Computed values

Within PBEsol, the band of the bend of OH bonded to Hf and Si (mixed with the Si-O stretch of OH bonded to Si; bend of OH bonded to Si; the higher in wavenumber of 2 such; 2 modes per cell) at the reacting site before the step Hf-O-H* + ZnEt2 → Hf-O-ZnEt* + C2H6 (earlier: HfCl4 binds at O-H and loses Cl as HCl, then H2O replaces the grafted group's Cl with OH, releasing HCl (three times)) on α-cristobalite SiO₂(101) surface with 4.9 single silanol groups per nm² (cell area 1.6 nm²) (remark: not checked against measurements) is found to have an IR intensity per cell with the field normal to the surface of 240 km/mol.

Within r2SCAN on HSE06 geometries, the C–Nb complex (CO–NbHf) in monoclinic hafnium dioxide (P2₁/c) (charge -2, spin 1/2, on the O site with 4 Hf at a mean 2.20 Å, about C1 symmetry, nucleus: O with 3 Hf at 2.12 to 2.22 Å and 1 Nb at 2.22 Å, 2.22 Å from the atom with the most spin) (remark: in a test radical the isotropic part was over 25% off the all-electron value) is found to have a ¹⁷O hyperfine coupling (Axx + Ayy + Azz)/3 of -6.28 MHz and an A_dip(¹⁷O) (A∥ = A_iso + 2A_dip) of -3.78 MHz.